| Formula | Symmetry | System | expt. | Method | Remark | Result |
|---|---|---|---|---|---|---|
| FePtNi₂ | No. 119 | - | - | EAM (force field) | - | K0 190 GPa |
| Sr2AuZn4Sn3 | P-4m2 | neutral Sn vacancy (4-fold site), 30-atom cell, from the pure elements | - | DFT (r2SCAN) | - | E_form 1.3 eV |
| Pt4NiCu5 | C2/m | - | - | EAM (force field) | without LO-TO splitting | top zone-centre optical mode 254 cm⁻¹ |
| Cd₂OS | No. 62 | Hg substituting for Cd (HgCd) (4-fold site), 1-in-16 replacement | - | DFT (r2SCAN) | - | unit cell dimension a 5.791 Å; unit-cell parameter b 3.721 Å; lattice parameter c 13.98 Å; average bond length at the dopant site (2 nearest neighbors) 2.262 Å; volumetric strain based on volume per atom -0.600 % |
| LaPrRh₆B₄ | No. 191 | - | - | SevenNet-l3i5 (machine-learned potential) | - | maximum zone-centre phonon frequency ω_max of the modelled cell 689.7 cm⁻¹; mixing energy relative to PrRh₃B₂ and LaRh₃B₂ in the P6/mmm structure 0.152 meV atom⁻¹ |
| NaBaHgBi | No. 216 | neutral Na antisite on the Hg site (NaHg), vs. pure elements, 32 atoms/cell | - | DFT (PBEsol) | - | E_form 0.6 eV |
| PtPdAg14 | Amm2 | neutral Pt-on-Ag antisite (site 2 of 7), 32-atom cell, from the pure elements | - | DFT (r2SCAN) | - | E_form -0.2 eV |
| Mg₂PdAu₈ | No. 12 | (110) surface, t_film = 11.6 Å | - | mBEEF | - | average DOS within approximately ±0.2 eV of the Fermi level 0.302 states/eV per atom |
| ScGeO | No. 129 | (100) surface, t_film = 5.5 Å | - | DFT (PBEsol) | - | work function 3.3 eV |
| AgCd₂GaSe₄ | No. 8 | (010) surface, t_film = 8.4 Å | - | HSE03 | - | E_vac − E_VBM 6.0 eV |
| In2Ga4P3Sb3 | P3m1 | neutral Ga-on-P antisite (next to 3 Ga and 1 In), 48-atom cell | - | DFT (PBEsol) | - | computed energy gap between occupied and unoccupied states 0.000 eV |
| SrMgAl₃ | No. 119 | neutral Mg self-interstitial (Mgᵢ), 45-atom supercell | - | SCAN | - | average DOS within approximately ±0.4 eV of the Fermi level 0.285 states/eV per atom |
| Co₃Ni | No. 221 | - | - | DFT (r2SCAN) | - | average DOS within approximately ±0.2 eV of the Fermi level 0.756 states/eV per atom; spin polarization P close to the Fermi level -66.69 %; maximum site-projected spin moment 1.966 μ_B |
| W₂SeTe₃ | No. 26 | 2D form, 3-layer slab | - | TASK | doubtful | E_vac − E_VBM 3.8 eV |
| CsNa₂H₃ | No. 71 | (010) surface, t_film = 9.5 Å | - | TPSS | - | E_vac − E_VBM 4.1 eV |
| CsCuBr₃ | No. 139 | neutral missing Br atom (VBr) (site 1 of 2), 30-atom supercell | - | r2SCAN+D4 | - | maximum site-projected spin moment 0.290 μ_B |
| Ag₂InBS₄ | No. 82 | (100) surface, t_film = 5.5 Å | - | HISS | - | E_vac − E_VBM 6.3 eV |
| Mg₂GaAl₂ | No. 10 | (001) surface, t_film = 13.8 Å | - | DFT (PBEsol) | - | nearest-neighbor distance averaged over all atoms 2.817 Å; height difference between the highest and lowest nuclei in the film 12.52 Å; minimum atomic pair distance r_min 2.700 Å |
| Sc₂Au₂Zn₃ | No. 12 | - | - | DFT (PBEsol) | - | average volume per atom 17 A^3/atom |
| ZrCoSi | No. 62 | (100) surface, t_film = 16.0 Å | - | rev-vdW-DF2 | doubtful: it includes the strain energy of another functional's geometry | γ_surf 2.6 J/m² |
| In₅N₂As₂Sb | No. 160 | (112̄0) surface, t_film = 6.0 Å | - | PET-OMAD-S (machine-learned potential) | - | γ_surf 0.4 J/m² |
| Zr₃Co₂Zn | No. 123 | neutral Co antisite on the Zr site (CoZr) (next to 8 Co and 6 Zr), vs. pure elements, 24 atoms/cell | - | hybrid DFT (HSE06) | doubtful: it includes the strain energy of another functional's geometry | E_form -8.1 eV |
| Zr2NiS4 | Cm | (010) surface, 3.6 Å film | - | DFT (r2SCAN) | - | electron affinity χ 4.4 eV |
| AgCuHgSiS4 | I-4 | - | - | DFT (PBEsol) | - | electron effective mass m* 0.11 m_0 |
| LiO | No. 62 | (110) surface, t_film = 7.9 Å | - | HSE12s | - | electron affinity χ 1.4 eV |
| La₃IrAu | No. 63 | - | - | r2SCAN+SOC | - | average DOS within approximately ±0.2 eV of the Fermi level 0.830 states/eV per atom |
| SiC₂N₄ | No. 224 | Ge substituting for N (GeN), 1-in-16 replacement | - | DFT (r2SCAN) | - | average nearest-neighbor distance at the doped site 1.742 Å; volumetric strain based on volume per atom 0.144 % |
| IrRhNi2 | I-4m2 | (100) surface, 7.2 Å film | - | DFT (PBEsol) | - | γ_surf 2.9 J/m² |
| Cu2O3 | Fdd2 | (010) surface, 8.9 Å film | - | hybrid DFT (HSE06) | - | γ_surf 1.3 J/m² |
| Y2Ni2Se | R-3m | - | - | PET-OMat-S (machine-learned potential) | - | average volume per atom 20 A^3/atom |
| Hf₂Si | No. 140 | - | a = 6.48, c = 5.21 Å (tetragonal) | DFT (r2SCAN) | - | unit cell dimension a 6.551 Å; lattice parameter c 5.162 Å |
| Ti₂Se₃ | No. 11 | (010) surface, t_film = 8.8 Å | - | r2SCAN+D3(BJ) | - | average DOS within approximately ±0.2 eV of the Fermi level 0.513 states/eV per atom |